DFT results

[Boltzmann equation in r2SCAN, with Os's mass set to 101.1] FeSi-type OsSi, temperature: 300, grain: 50, mass of: Os, mass: 101.1: κl,avg (300 K, BTE, r2SCAN, mass of one element modified) = 19.77 W/(m K), lattice thermal conductivity along the most conductive direction at 300 K (BTE, r2SCAN, atomic mass of one element changed) = 19.77 W/(m K), minimum over directions of the lattice thermal conductivity κl at 300 K from r2SCAN Boltzmann transport with mass substitution on one element = 19.77 W/(m K), r2SCAN-BTE phonon thermal conductivity anisotropy factor (highest/lowest direction) at 300 K after changing the atomic mass of one element = 1.00, isotopically pure average lattice thermal conductivity at 300 K (r2SCAN, BTE, one element's mass changed) = 20.02 W/(m K), average frequency-normalised phonon broadening at 300 K from Boltzmann transport in r2SCAN with a modified mass for one element = 0.51 %
[Boltzmann equation in r2SCAN+rVV10, with Ba's mass set to 24.3] Mg2BaSb2 (No. 164), temperature: 300, mass of: Ba, mass: 24.3: κl,avg (300 K, BTE, r2SCAN, mass of one element modified) = 6.47 W/(m K), lattice thermal conductivity along the most conductive direction at 300 K (BTE, r2SCAN, atomic mass of one element changed) = 7.00 W/(m K), minimum over directions of the lattice thermal conductivity κl at 300 K from r2SCAN Boltzmann transport with mass substitution on one element = 5.40 W/(m K), r2SCAN-BTE phonon thermal conductivity anisotropy factor (highest/lowest direction) at 300 K after changing the atomic mass of one element = 1.30, isotopically pure average lattice thermal conductivity at 300 K (r2SCAN, BTE, one element's mass changed) = 6.57 W/(m K), average frequency-normalised phonon broadening at 300 K from Boltzmann transport in r2SCAN with a modified mass for one element = 1.13 %
[Boltzmann equation in r2SCAN, with Ge's mass set to 28.1] Sn7GeO16 (No. 71), temperature: 300, mass of: Ge, mass: 28.1: κl,avg (300 K, BTE, r2SCAN, mass of one element modified) = 25.38 W/(m K), lattice thermal conductivity along the most conductive direction at 300 K (BTE, r2SCAN, atomic mass of one element changed) = 26.60 W/(m K), minimum over directions of the lattice thermal conductivity κl at 300 K from r2SCAN Boltzmann transport with mass substitution on one element = 23.86 W/(m K), r2SCAN-BTE phonon thermal conductivity anisotropy factor (highest/lowest direction) at 300 K after changing the atomic mass of one element = 1.11, isotopically pure average lattice thermal conductivity at 300 K (r2SCAN, BTE, one element's mass changed) = 26.41 W/(m K), average frequency-normalised phonon broadening at 300 K from Boltzmann transport in r2SCAN with a modified mass for one element = 0.80 %
[Boltzmann equation in r2SCAN, with Al's mass set to 10.8] AlGaCu2S4 (No. 82), temperature: 300, mass of: Al, mass: 10.8: κl,avg (300 K, BTE, r2SCAN, mass of one element modified) = 7.26 W/(m K), lattice thermal conductivity along the most conductive direction at 300 K (BTE, r2SCAN, atomic mass of one element changed) = 7.37 W/(m K), minimum over directions of the lattice thermal conductivity κl at 300 K from r2SCAN Boltzmann transport with mass substitution on one element = 7.05 W/(m K), r2SCAN-BTE phonon thermal conductivity anisotropy factor (highest/lowest direction) at 300 K after changing the atomic mass of one element = 1.05, isotopically pure average lattice thermal conductivity at 300 K (r2SCAN, BTE, one element's mass changed) = 7.29 W/(m K), average frequency-normalised phonon broadening at 300 K from Boltzmann transport in r2SCAN with a modified mass for one element = 2.20 %
[Boltzmann equation in r2SCAN+rVV10, with Po's mass set to 79] Mg2Al2Po5 (P-3m1), temperature: 300, mass of: Po, mass: 79.0: κl,avg (300 K, BTE, r2SCAN, mass of one element modified) = 2.31 W/(m K), lattice thermal conductivity along the most conductive direction at 300 K (BTE, r2SCAN, atomic mass of one element changed) = 3.02 W/(m K), minimum over directions of the lattice thermal conductivity κl at 300 K from r2SCAN Boltzmann transport with mass substitution on one element = 0.89 W/(m K), r2SCAN-BTE phonon thermal conductivity anisotropy factor (highest/lowest direction) at 300 K after changing the atomic mass of one element = 3.40, isotopically pure average lattice thermal conductivity at 300 K (r2SCAN, BTE, one element's mass changed) = 2.31 W/(m K), average frequency-normalised phonon broadening at 300 K from Boltzmann transport in r2SCAN with a modified mass for one element = 3.75 %
[Boltzmann equation in r2SCAN, with Li's mass set to 23] LiTa3O8 (P21/c), temperature: 300, mass of: Li, mass: 23.0: κl,avg (300 K, BTE, r2SCAN, mass of one element modified) = 2.83 W/(m K), lattice thermal conductivity along the most conductive direction at 300 K (BTE, r2SCAN, atomic mass of one element changed) = 3.39 W/(m K), minimum over directions of the lattice thermal conductivity κl at 300 K from r2SCAN Boltzmann transport with mass substitution on one element = 2.37 W/(m K), r2SCAN-BTE phonon thermal conductivity anisotropy factor (highest/lowest direction) at 300 K after changing the atomic mass of one element = 1.43, isotopically pure average lattice thermal conductivity at 300 K (r2SCAN, BTE, one element's mass changed) = 2.84 W/(m K), average frequency-normalised phonon broadening at 300 K from Boltzmann transport in r2SCAN with a modified mass for one element = 2.51 %
[Boltzmann equation in r2SCAN, with Hf's mass set to 91.2] alpha-NaFeO2-type SrHfN2 (R-3m), temperature: 300, mass of: Hf, mass: 91.2: κl,avg (300 K, BTE, r2SCAN, mass of one element modified) = 7.94 W/(m K), lattice thermal conductivity along the most conductive direction at 300 K (BTE, r2SCAN, atomic mass of one element changed) = 8.26 W/(m K), minimum over directions of the lattice thermal conductivity κl at 300 K from r2SCAN Boltzmann transport with mass substitution on one element = 7.30 W/(m K), r2SCAN-BTE phonon thermal conductivity anisotropy factor (highest/lowest direction) at 300 K after changing the atomic mass of one element = 1.13, isotopically pure average lattice thermal conductivity at 300 K (r2SCAN, BTE, one element's mass changed) = 7.97 W/(m K), average frequency-normalised phonon broadening at 300 K from Boltzmann transport in r2SCAN with a modified mass for one element = 4.03 %
[Boltzmann equation in r2SCAN, with In's mass set to 230] ZnInGaO4 (R3m), temperature: 300, mass of: In, mass: 230.0: κl,avg (300 K, BTE, r2SCAN, mass of one element modified) = 19.52 W/(m K), lattice thermal conductivity along the most conductive direction at 300 K (BTE, r2SCAN, atomic mass of one element changed) = 21.44 W/(m K), minimum over directions of the lattice thermal conductivity κl at 300 K from r2SCAN Boltzmann transport with mass substitution on one element = 15.68 W/(m K), r2SCAN-BTE phonon thermal conductivity anisotropy factor (highest/lowest direction) at 300 K after changing the atomic mass of one element = 1.37, isotopically pure average lattice thermal conductivity at 300 K (r2SCAN, BTE, one element's mass changed) = 19.80 W/(m K), average frequency-normalised phonon broadening at 300 K from Boltzmann transport in r2SCAN with a modified mass for one element = 1.40 %
[Boltzmann equation in r2SCAN, with Ag's mass set to 300] InMg2AgS4 (No. 31), temperature: 300, mass of: Ag, mass: 300.0: κl,avg (300 K, BTE, r2SCAN, mass of one element modified) = 2.16 W/(m K), lattice thermal conductivity along the most conductive direction at 300 K (BTE, r2SCAN, atomic mass of one element changed) = 2.78 W/(m K), minimum over directions of the lattice thermal conductivity κl at 300 K from r2SCAN Boltzmann transport with mass substitution on one element = 1.68 W/(m K), r2SCAN-BTE phonon thermal conductivity anisotropy factor (highest/lowest direction) at 300 K after changing the atomic mass of one element = 1.65, isotopically pure average lattice thermal conductivity at 300 K (r2SCAN, BTE, one element's mass changed) = 2.19 W/(m K), average frequency-normalised phonon broadening at 300 K from Boltzmann transport in r2SCAN with a modified mass for one element = 2.26 %
[Boltzmann equation in r2SCAN+rVV10, with Be's mass set to 112.4] Sn2CdBeP4 (No. 82), temperature: 300, mass of: Be, mass: 112.4: κl,avg (300 K, BTE, r2SCAN, mass of one element modified) = 25.57 W/(m K), lattice thermal conductivity along the most conductive direction at 300 K (BTE, r2SCAN, atomic mass of one element changed) = 25.71 W/(m K), minimum over directions of the lattice thermal conductivity κl at 300 K from r2SCAN Boltzmann transport with mass substitution on one element = 25.30 W/(m K), r2SCAN-BTE phonon thermal conductivity anisotropy factor (highest/lowest direction) at 300 K after changing the atomic mass of one element = 1.02, isotopically pure average lattice thermal conductivity at 300 K (r2SCAN, BTE, one element's mass changed) = 27.21 W/(m K), average frequency-normalised phonon broadening at 300 K from Boltzmann transport in r2SCAN with a modified mass for one element = 0.38 %
[Boltzmann equation in r2SCAN, with Sb's mass set to 31] Al2SbP (No. 122), temperature: 300, mass of: Sb, mass: 31.0: κl,avg (300 K, BTE, r2SCAN, mass of one element modified) = 59.65 W/(m K), lattice thermal conductivity along the most conductive direction at 300 K (BTE, r2SCAN, atomic mass of one element changed) = 60.71 W/(m K), minimum over directions of the lattice thermal conductivity κl at 300 K from r2SCAN Boltzmann transport with mass substitution on one element = 57.54 W/(m K), r2SCAN-BTE phonon thermal conductivity anisotropy factor (highest/lowest direction) at 300 K after changing the atomic mass of one element = 1.06, isotopically pure average lattice thermal conductivity at 300 K (r2SCAN, BTE, one element's mass changed) = 59.84 W/(m K), average frequency-normalised phonon broadening at 300 K from Boltzmann transport in r2SCAN with a modified mass for one element = 0.39 %
[Boltzmann equation in r2SCAN+rVV10, with Pb's mass set to 118.7] PbS2 (No. 164), temperature: 300, mass of: Pb, mass: 118.7: κl,avg (300 K, BTE, r2SCAN, mass of one element modified) = 4.67 W/(m K), lattice thermal conductivity along the most conductive direction at 300 K (BTE, r2SCAN, atomic mass of one element changed) = 6.25 W/(m K), minimum over directions of the lattice thermal conductivity κl at 300 K from r2SCAN Boltzmann transport with mass substitution on one element = 1.52 W/(m K), r2SCAN-BTE phonon thermal conductivity anisotropy factor (highest/lowest direction) at 300 K after changing the atomic mass of one element = 4.12, isotopically pure average lattice thermal conductivity at 300 K (r2SCAN, BTE, one element's mass changed) = 4.68 W/(m K), average frequency-normalised phonon broadening at 300 K from Boltzmann transport in r2SCAN with a modified mass for one element = 3.50 %
[Boltzmann equation in r2SCAN, with Cs's mass set to 23] Pd2CsO3 (No. 166), temperature: 300, mass of: Cs, mass: 23.0: κl,avg (300 K, BTE, r2SCAN, mass of one element modified) = 11.60 W/(m K), lattice thermal conductivity along the most conductive direction at 300 K (BTE, r2SCAN, atomic mass of one element changed) = 15.83 W/(m K), minimum over directions of the lattice thermal conductivity κl at 300 K from r2SCAN Boltzmann transport with mass substitution on one element = 3.16 W/(m K), r2SCAN-BTE phonon thermal conductivity anisotropy factor (highest/lowest direction) at 300 K after changing the atomic mass of one element = 5.00, isotopically pure average lattice thermal conductivity at 300 K (r2SCAN, BTE, one element's mass changed) = 12.25 W/(m K), average frequency-normalised phonon broadening at 300 K from Boltzmann transport in r2SCAN with a modified mass for one element = 1.08 %
[Boltzmann equation in r2SCAN, with As's mass set to 31] SnBeAsP (No. 9), temperature: 300, mass of: As, mass: 31.0: κl,avg (300 K, BTE, r2SCAN, mass of one element modified) = 27.99 W/(m K), lattice thermal conductivity along the most conductive direction at 300 K (BTE, r2SCAN, atomic mass of one element changed) = 29.06 W/(m K), minimum over directions of the lattice thermal conductivity κl at 300 K from r2SCAN Boltzmann transport with mass substitution on one element = 27.36 W/(m K), r2SCAN-BTE phonon thermal conductivity anisotropy factor (highest/lowest direction) at 300 K after changing the atomic mass of one element = 1.06, isotopically pure average lattice thermal conductivity at 300 K (r2SCAN, BTE, one element's mass changed) = 31.96 W/(m K), average frequency-normalised phonon broadening at 300 K from Boltzmann transport in r2SCAN with a modified mass for one element = 0.31 %
[Boltzmann equation in r2SCAN, with In's mass set to 27] InAl3N4 (Cm), temperature: 300, mass of: In, mass: 27.0: κl,avg (300 K, BTE, r2SCAN, mass of one element modified) = 118.46 W/(m K), lattice thermal conductivity along the most conductive direction at 300 K (BTE, r2SCAN, atomic mass of one element changed) = 144.79 W/(m K), minimum over directions of the lattice thermal conductivity κl at 300 K from r2SCAN Boltzmann transport with mass substitution on one element = 99.86 W/(m K), r2SCAN-BTE phonon thermal conductivity anisotropy factor (highest/lowest direction) at 300 K after changing the atomic mass of one element = 1.45, isotopically pure average lattice thermal conductivity at 300 K (r2SCAN, BTE, one element's mass changed) = 118.62 W/(m K), average frequency-normalised phonon broadening at 300 K from Boltzmann transport in r2SCAN with a modified mass for one element = 0.27 %
[Boltzmann equation in r2SCAN+rVV10, with Hg's mass set to 9] stannite HgCu2GeTe4 (No. 121), temperature: 300, grain: 20, mass of: Hg, mass: 9.0 (remark: without scattering by electrons): κl,avg (300 K, BTE, r2SCAN, mass of one element modified) = 5.71 W/(m K), lattice thermal conductivity along the most conductive direction at 300 K (BTE, r2SCAN, atomic mass of one element changed) = 6.19 W/(m K), minimum over directions of the lattice thermal conductivity κl at 300 K from r2SCAN Boltzmann transport with mass substitution on one element = 4.76 W/(m K), r2SCAN-BTE phonon thermal conductivity anisotropy factor (highest/lowest direction) at 300 K after changing the atomic mass of one element = 1.30, isotopically pure average lattice thermal conductivity at 300 K (r2SCAN, BTE, one element's mass changed) = 5.82 W/(m K), κL along a at 300 K (BTE, r2SCAN, one element's mass modified) = 6.19 W/(m K)